When a ferroelectric Pca2_1 Hf₀.₅Zr₀.₅O₂(001) film sandwiched between W(110) electrodes under short-circuit conditions (N = 8 cation planes, ordered solid solution, bcc W coherently strained to the film, abrupt single-domain slab, P measured from cubic Fm-3m fluorite, one monolayer of Ta in place of the top electrode's first plane, polarized away from the top interface) is calculated with TASK on r2SCAN+rVV10 geometries (remark: the same calculation in HSE06 missed its lab check), the electron Schottky barrier height with polarization pointing away from the interface is 1.65 eV, the electron Schottky barrier height with polarization pointing toward the interface is 2.39 eV, the Schottky barrier for holes ΦBp (P away from the contact) is 3.71 eV and the hole injection barrier at the electrode to which the polarization points is 2.96 eV.
We ran PBEsol with a finer k-mesh on r2SCAN+rVV10 geometries on a short-circuited TiN(111)/Hf₀.₅Zr₀.₅O₂(001)/TiN(111) capacitor with a polar Pca2_1 film and Ti-terminated electrodes (8 cation planes thick, ordered alloy, rock-salt TiN strained to fit the film, abrupt single-domain model, polarization counted from cubic fluorite, with Nb in place of all the outermost cations and 1/2 O added for each outermost cation at its top interface, polarized away from the top interface) (remark: the same calculation in HSE06 missed its lab check; the film became distorted at an interface) and found that its electron Schottky barrier height with polarization pointing away from the interface is 1.43 eV, its electron Schottky barrier height with polarization pointing toward the interface is 0.25 eV, its Schottky barrier for holes ΦBp (P away from the contact) is 2.58 eV and its hole injection barrier at the electrode to which the polarization points is 3.75 eV.
When a wurtzite Al₀.₆₇Sc₀.₃₃N(0001) capacitor with short-circuited Mo(110) electrodes (8 cation planes thick, ordered alloy with zigzag chains of the rarer cation, bcc Mo strained to fit the film, single domain, with 1/3 O added for each outermost cation at its top interface, polarized toward the top interface) is calculated with RPBE on r2SCAN+rVV10 geometries (remark: the same calculation in HSE06 missed its lab check; an interface reacted), the electron Schottky barrier height with polarization pointing away from the interface is 0.84 eV, the electron Schottky barrier height with polarization pointing toward the interface is 1.10 eV, the Schottky barrier for holes ΦBp (P away from the contact) is 2.13 eV and the hole injection barrier at the electrode to which the polarization points is 1.87 eV.